Q: What does DFT-PBEsol give for Ti₃GaN in Cmcm?
A: The line resistivity at 8 nm linewidth and 300 K (square cross-section) is 20.1 uOhm cm.

Q: What does r2SCAN+rVV10 give for Sc₂GeO₅ in C2/c?
A: The mean atomic volume is 12.3 Å^3/atom.

Task: estimate the G0W0@r2SCAN result for InHf₄N₃ in P6₃/mmc.
Answer: G0W0 electron lifetime at 2 eV 8.9 fs, mean free path for inelastic scattering of 2 eV electrons at the G0W0 level 4.7 nm, mean free path for inelastic scattering of 5 eV electrons at the G0W0 level 0.7 nm, G0W0 quasiparticle lifetime of holes 2 eV below the Fermi level 8.7 fs and hot-hole inelastic mean free path λh at 2 eV from one-shot GW 4.0 nm

Task: estimate the DFT-r2SCAN result for magnesium orthovanadate in Cmce.
Answer: lattice contribution to the thermal conductivity along a at 300 K (Boltzmann transport, r2SCAN functional) 9.28 W/mK, b-axis lattice thermal conductivity at 300 K from the Boltzmann transport equation with r2SCAN 8.66 W/mK, lattice thermal conductivity along [001] at 300 K obtained by solving the BTE with r2SCAN force constants 10.61 W/mK, Λ50 at 300 K (phonon BTE, r2SCAN) 51.2 nm, directionally averaged lattice thermal conductivity κl at 300 K for a monoisotopic composition (Peierls–Boltzmann equation, r2SCAN) 9.57 W/mK and Γ_4ph/Γ_total of heat-carrying phonons at 300 K (r2SCAN, BTE) 3.0 %

Task: estimate the strained cells' levels (r2SCAN, without spin-orbit coupling) result for rucklidgeite (PbBi2Te4) in R-3m (temperature: 600, bands: hse06, carriers: holes, doping: 19).
Answer: valence-band deformation potential 3.5 eV

Task: estimate the DFT-r2SCAN result for the (110) surface of ZnInAlTe4 in I-4 (remark: may be polar).
Answer: surface energy σ 0.45 J m⁻²

Q: What does DFT-HSE06 give for layered lithium niobite?
A: The high-frequency relative permittivity is 8.07, the lowest zone-centre optical mode frequency is 69 cm⁻¹ and the ω_max(Γ) with LO–TO splitting is 750 cm⁻¹.

Task: estimate the DFT-HSE06 result for Mg₃ZnS₄ in Pmn2₁.
Answer: mean atomic volume 22.0 Å^3/atom

Q: What does DFT-r2SCAN give for Mg2CrGa3 in Amm2?
A: The mean atomic volume is 17.6 Å^3/atom.

Q: What does DFT-r2SCAN give for Zr₄NbN₄ in I4/m?
A: The spread of the SC gap Δ(k) over the FS (r2SCAN, incl. any SOC correction) is 49 %, the clean-limit λL (r2SCAN, SOC-corrected where applicable) is 66 nm, the ξ0 (clean limit, r2SCAN + any SOC correction) is 225 nm, the λ × mean-squared phonon energy from r2SCAN (SOC correction included, if any) is 797 meV² and the ω_log (r2SCAN, with any SOC correction) is 31.1 meV.

Task: estimate the DFT-HSE06 result for YSc₃O₆ in Ia-3.
Answer: calculated electronic band gap 5.43 eV

Q: What does r2SCAN+U give for Mg3Mn2O7 in Cmc21?
A: The heat of formation is -2.44 eV per atom.

Task: estimate the DFT-r2SCAN result for ErNi₆Si₄ in P-6m2.
Answer: bulk modulus B0 189 GPa

Task: estimate the DFT-r2SCAN result for Hf₄ZrN₄ in I4/m.
Answer: color coordinate difference a* − b* -9.7

Task: estimate the r2SCAN, from the optical spectrum result for La₄GeP₂ in Cmcm.
Answer: free-carrier plasma frequency ωp 2.02 eV

Q: What does an optimally tuned hybrid (PBE-based) give for SrSnGeO₅ in C2/c?
A: The short-range HFX fraction αSR (tuned) is 26.9 % and the Wannier spread Ω of the orbital used for tuning is 0.95 Å².

Q: What does r2SCANh, of the electrons alone, at long wavelengths give for HfSnO₄ in P2/c?
A: The birefringence is 0.055 and the RI is 2.011.

Task: estimate the r2SCAN, with independent particles result for NbMoSe₄ in P-6m2.
Answer: film extinction coefficient at 365 nm 1.53 and real part of the film's complex refractive index at 365 nm 3.15

Task: estimate the HSE06+D3 result for BaSnS3 in Pnma.
Answer: heat of formation -1.39 eV per atom

Task: estimate the TASK result for Ga₄TeSe₃ in Cm.
Answer: calculated Eg,dir^TASK − Eg,fund^TASK 0.00 eV

Task: estimate the DFT-r2SCAN result for Ag2InGaO4 in P2/m.
Answer: mean atomic volume 13.3 Å^3/atom

Q: What does DFT-r2SCAN give for Sc6CoSb2 in P-62m?
A: The heat of formation is -0.66 eV per atom.

Q: What does r2SCAN+rVV10 give for Y₄S₅ in I4/m?
A: The minimum plasma energy over polarizations is 3.60 eV, the intermediate principal plasma energy normalized to the largest is 0.74, the planar-surface αs is 54 %, the visible light transmission (VLT) at 10 nm film thickness is 89 %, the quasi-static Q_LSPR (−ε1/ε2) at 633 nm is 0.21 and the 633 nm reflectivity is 27 %.

Q: What does r2SCAN+rVV10 give for Hg₃CrO₆ in P-1?
A: The bulk modulus B0 is 52 GPa.